formula	case	method	remark	result
gaseous difluorocarbene (CF2)	C atom (bonded to 2 F), isolated molecule	CCSD(T) with a fixed core hole on r2SCAN+rVV10 geometries	less sure, as its T1 diagnostic is high	ΔBE(C 1s) vs. gas-phase CH₄ (reference C bonded to 4 H) 7.69 eV
(101) surface of α-cristobalite SiO₂ with a single-silanol density of 4.9 nm⁻²	C atom (in a molecule with no bond to the surface; bonded to 3 H and C; one of 6 alike) of intact adsorbed W(NtBu)2(NMe2)2, at a coverage of 0.61/nm²	r2SCAN ΔSCF on r2SCAN+rVV10 geometries	not checked against measurements	core-level C 1s binding-energy shift (relative to C bonded to 3 H and C in gaseous W(NtBu)2(NMe2)2) 0.28 eV; initial-state part of the C 1s shift (relative to C bonded to 3 H and C in gaseous W(NtBu)2(NMe2)2) 0.75 eV; final-state (screening) part of the C 1s shift (relative to C bonded to 3 H and C in gaseous W(NtBu)2(NMe2)2) -0.47 eV
hydroxylated α-Al2O3(0001), with 15.3 bridging OH per nm²	C atom (bonded to 2 H and 2 C; one of 2 alike) of intact adsorbed Mg(EtCp)2, coverage 0.73 per nm²	HSE06 ΔSCF on r2SCAN+rVV10 geometries	not checked against measurements; partly dissociated, with a bond stretched by over 18%	core-level C 1s binding-energy shift (relative to C bonded to 2 H and 2 C in gaseous Mg(EtCp)2) -2.40 eV
bare, unpassivated (001) surface of the monoclinic polymorph of ZrO₂	C atom (in C5H7O2; bonded to 3 H and C; one of 2 alike) of reacted acetylacetone (enol) (split into C5H7O2 (on Zr) and H (on O)), at a coverage of 0.93/nm²	r2SCAN ΔSCF on r2SCAN+rVV10 geometries	not checked against measurements; the surface is metastable, as it has a lower form; other products may be lower	C 1s BE shift relative to the free Hacac molecule (C bonded to 3 H and C), 2-atom average -0.25 eV; initial-state part of the C 1s shift (relative to C bonded to 3 H and C in gaseous Hacac, a mean over 2 such atoms) 0.94 eV; final-state (screening) part of the C 1s shift (relative to C bonded to 3 H and C in gaseous Hacac, a mean over 2 such atoms) -1.19 eV
W(110) with half a monolayer of O adsorbed at three-fold hollows in a (2×1) pattern	C atom (in CH2O; bonded to H and O, and to W of the surface) of reacted HCOOH (split into CH2O (on W) and O (on W)), at a coverage of 0.88/nm²	PBEsol ΔSCF on r2SCAN+rVV10 geometries	not checked against measurements; other products may be lower	ΔBE(C 1s) vs. C bonded to H and 2 O in HCOOH(g) (adsorbate-free surface work function added) -5.96 eV
clean β-Si₃N₄(0001) slab	C atom (bonded to 3 H and N; C-N 1.44 Å; one of 2 alike) of intact adsorbed Ti(NMe2)4, at a coverage of 0.67/nm²	r2SCAN ΔSCF on r2SCAN+rVV10 geometries	not checked against measurements; the surface is metastable, as it has a lower form; at best metastable, as a reacted form is lower	carbon 1s core-level binding-energy shift relative to C bonded to 3 H and N in gaseous Ti[N(CH3)2]4, mean of 8 atoms of this kind 1.77 eV; initial-state part of the C 1s shift (relative to C bonded to 3 H and N in gaseous Ti(NMe2)4, a mean over 8 such atoms) 2.72 eV; final-state (screening) part of the C 1s shift (relative to C bonded to 3 H and N in gaseous Ti(NMe2)4, a mean over 8 such atoms) -0.95 eV
clean Ta(110) surface	C atom (in C5H12AlO; bonded to 3 H and C) of reacted AlMe2(OiPr) (split into C5H12AlO (on Ta) and H (on Ta)), at a coverage of 0.81/nm²	PBEsol ΔSCF on r2SCAN+rVV10 geometries	not checked against measurements; other products may be lower	core-level C 1s binding-energy shift (relative to C bonded to 3 H and C in gaseous AlMe2(OiPr), after adding the adsorbate-free surface's work function) -0.25 eV
clean Ru(0001) surface	C atom (bonded to H and C, and to 3 Ru of the surface) of intact adsorbed dicobalt hexacarbonyl tert-butylacetylene, at a coverage of 0.63/nm²	r2SCAN ΔSCF on r2SCAN+rVV10 geometries	not checked against measurements; partly dissociated, with a bond stretched by over 18%	core-level C 1s binding-energy shift (relative to C bonded to H, C and 2 Co in gaseous CCTBA, after adding the adsorbate-free surface's work function) -1.16 eV; initial-state part of the C 1s shift (relative to C bonded to H, C and 2 Co in gaseous CCTBA, after adding the adsorbate-free surface's work function) 1.14 eV; final-state (screening) part of the C 1s shift (relative to C bonded to H, C and 2 Co in gaseous CCTBA, after adding the adsorbate-free surface's work function) -2.30 eV
fluorinated monoclinic HfO2(001), with 7.6 bridging F per nm²	C atom (bonded to 2 O) of intact adsorbed CO2, coverage 0.95 per nm²	r2SCAN ΔSCF on r2SCAN+rVV10 geometries	not checked against measurements; one of several forms of this termination; the surface is metastable, as it has a lower form; less sure, as electrons probably drifted into a level that the hole pulls down	ΔBE(C 1s) vs. gas-phase CO₂ (reference C bonded to 2 O) -0.44 eV; final-state relaxation contribution to the C 1s chemical shift from carbon bonded to 2 oxygen atoms in the free CO₂ molecule -1.77 eV
bare, unpassivated (100) TiN	C atom (bonded to H, 2 C and Mg; one of 6 alike) of intact adsorbed MgCp2, at a coverage of 0.86/nm²	RPBE ΔSCF on r2SCAN+rVV10 geometries	not checked against measurements; partly dissociated, with a bond stretched by over 18%; the hole is probably overscreened in this small cell; a charge-transfer final state, so the main line may lie higher	core-level C 1s binding-energy shift (relative to C bonded to H, 2 C and Mg in gaseous MgCp2, after adding the adsorbate-free surface's work function) -1.95 eV
amorphous InGaZnO4 with 6.9 OH per nm²	C atom (in C4H12N2Zr; bonded to 3 H and N; one of 4 alike) of the adsorbed product of the step O-H* + O-Zr(NMe2)3* → (O)2Zr(NMe2)2* + HNMe2 (earlier: Zr(NMe2)4 binds at O-H and loses NMe2 as HNMe2), coverage 0.86 per nm²	HSE06 ΔSCF on r2SCAN+rVV10 geometries	not checked against measurements; one small patch, and a learned potential made the glass; the surface is metastable, as it has a lower form; the product may have lower forms	core-electron binding-energy shift, C 1s, relative to C bonded to 3 H and N in Zr(NMe2)4 gas, averaged over 8 such sites -0.79 eV
Si(100)-(2×1), with one H on each dimer atom	C atom (in C5H12CuNO; bonded to 2 H, N and C) of the adsorbed product of the step Si-H* + Cu(dmap)2 → Si-Cu(dmap)* + Hdmap (dmap = 1-dimethylamino-2-propoxo), coverage 0.85 per nm²	PBEsol ΔSCF on r2SCAN+rVV10 geometries	not checked against measurements; the product may have lower forms	ΔBE(C 1s) vs. gas-phase CH₄ (reference C bonded to 4 H) -0.47 eV
amorphous Ta2O5 with 4.7 OH per nm²	C atom (in C4H13N2OTi; bonded to 3 H and N; C-N 1.47 Å; one of 2 alike) of the adsorbed product of the step O-Ti(NMe2)3* + H2O → O-Ti(NMe2)2(OH)* + HNMe2 (earlier: Ti(NMe2)4 binds at O-H and loses NMe2 as HNMe2), coverage 0.79 per nm²	PBEsol ΔSCF on r2SCAN+rVV10 geometries	not checked against measurements; one small patch, and a learned potential made the glass; the surface is metastable, as it has a lower form; the product may have lower forms	carbon 1s core-level binding-energy shift relative to C bonded to 3 H and N in gaseous Ti[N(CH3)2]4, mean of 8 atoms of this kind -1.29 eV
Mo(110) with half a monolayer of O adsorbed at three-fold hollows in a (2×1) pattern	C atom (in C12H30HfN3; bonded to 2 H, N and C; one of 6 alike) of reacted Hf(NEt2)4 (split into C12H30HfN3 (on O) and C4H10N (on Mo)), at a coverage of 0.55/nm²	r2SCAN ΔSCF on r2SCAN+rVV10 geometries	not checked against measurements; other products may be lower	core-level C 1s binding-energy shift (relative to C bonded to 2 H, N and C in gaseous Hf(NEt2)4, a mean over 8 such atoms, after adding the adsorbate-free surface's work function) -0.11 eV; initial-state part of the C 1s shift (relative to C bonded to 2 H, N and C in gaseous Hf(NEt2)4, a mean over 8 such atoms, after adding the adsorbate-free surface's work function) 1.16 eV; final-state (screening) part of the C 1s shift (relative to C bonded to 2 H, N and C in gaseous Hf(NEt2)4, a mean over 8 such atoms, after adding the adsorbate-free surface's work function) -1.27 eV
4H-SiC(0001)/Al₂O₃ interface structure	C atom (bonded to 1 F at 1.48 Å and 3 Si at 1.88 to 1.90 Å; bonded to the added F; 1.1 Å into the 4H-SiC from the interface at the C face (000-1) of 4H-SiC) at a C dangling bond (backed by three Si) with added F (charge 0; 0.4 Å into the 4H-SiC from the interface at the C face (000-1) of 4H-SiC) in a stack	r2SCAN ΔSCF on HSE06 geometries	atoms' shifts narrowly missed their lab check; one small model of the interface; includes a wider rearrangement of the stack	C 1s BE shift (reference: mean peak position inside defect-free 4H-SiC) 2.40 eV
hydroxylated wurtzite ZnO(0001) surface with 5.6 OH per nm² in bridge sites	C atom (bonded to 3 H and Si; one of 3 alike) of intact adsorbed SiMe3(NMe2), at a coverage of 0.92/nm²	HSE06 ΔSCF on r2SCAN+rVV10 geometries	not checked against measurements; the slab has an unscreened polarization field; a bond of the surface opens	ΔE_B(C 1s) relative to C bound to one Si and 3 H in gaseous (CH3)3SiN(CH3)2 -1.25 eV
4H-SiC(112̄0)/SiO₂ interface structure	C atom (bonded to 3 Si at 1.78 to 1.81 Å; 2.0 Å from the defect's centre; 5.4 Å into the 4H-SiC from the interface) at a Si vacancy (charge -2; spin moment 2 μB; 3.8 Å into the 4H-SiC from the interface) in a stack	HSE06 ΔSCF	atoms' shifts narrowly missed their lab check; one small model of the interface; the mean of any spin-split line	defect-induced shift in the C 1s binding energy of the same atom -2.58 eV
bare β-Ga2O3(010)	C atom (bonded to 3 H and C) of intact adsorbed acetic acid, coverage 0.73 per nm²	r2SCAN ΔSCF on r2SCAN+rVV10 geometries	not checked against measurements; the surface is metastable, as it has a lower form; at best metastable, as a reacted form is lower; a bond of the surface opens	ΔE_B(C 1s) relative to C coordinated by 3 H and one C in AcOH gas -1.34 eV; initial-state C 1s CLS vs. C with 3 H and one C as nearest neighbors in AcOH vapor 0.02 eV; final-state contribution to the C 1s core-level shift relative to C bonded to 3 H and C in gas-phase AcOH -1.36 eV
4H-silicon carbide	Ga-on-Si substitution next to a N-on-C substitution (GaSi–NC), 4H polytype, charge 0, on the Si site with 4 C at 1.89 to 1.90 Å and the C site with 4 Si at 1.88 to 1.90 Å, atom: C with 3 Si at 1.85 to 1.86 Å and 1 Ga at 1.97 Å, 2.0 Å from the defect	PBEsol ΔSCF on r2SCAN geometries	such values missed their lab check	C 1s XPS chemical shift vs. the equivalent site in the defect-free crystal -0.39 eV; C 1s core-level shift with respect to the site-averaged pristine bulk value -0.37 eV
bare Ge(100) p(2×2) surface with tilted dimers	C atom (in C2H5; bonded to 3 H and C; one of 2 alike) of the adsorbed product of the step ZnEt* → Zn* + Et* (earlier: ZnEt2 dissociates at its bond to Et), at a coverage of 0.78/nm²	r2SCAN ΔSCF on r2SCAN+rVV10 geometries	not checked against measurements; the product may have lower forms	shift in C 1s core-electron binding energy from that of C bonded to 3 H and C in gas-phase ZnEt2 -0.86 eV; initial-state part of the C 1s shift (relative to C bonded to 3 H and C in gaseous ZnEt2) 0.94 eV; screening contribution to the C 1s CLS vs. C bonded to 3 H and C in gas-phase diethylzinc -1.80 eV